At the HSE06 ΔSCF on r²SCAN+rVV10 geometries level, a C atom (in C3MnO3; bonded to O and Mn; one of 3 alike) of the adsorbed product of the step O-H* + Mn(MeCp)(CO)3 → O-Mn(CO)3* + MeCpH on α-cristobalite SiO2(101) with 4.9 single silanols per nm² (coverage 0.61 per nm²) (remark: its lab check passed, but had no case like this; the product may have lower forms; less sure, as electrons probably drifted into a level that the hole pulls down) shows an EB(C 1s) (adsorbate-free surface E_vac = 0, calibrated to one experimental line) of 293.35 eV. According to PBEsol on HSE06 geometries, the Nb_Hf-Sc_Hf complex in monoclinic hafnium(IV) oxide (spin-1/2 center with charge -1 and roughly C1 symmetry) has a total net spin on hafnium atoms of 0.07 electrons, a total net spin on niobium atoms of 0.69 electrons, a total net spin on oxygen atoms of 0.23 electrons and a total net spin on scandium atoms of 0.01 electrons.